DFT results

r²SCAN gives LiGeP (space group P63mc, hexagonal) a net magnetic moment of 0.0 μB per atom.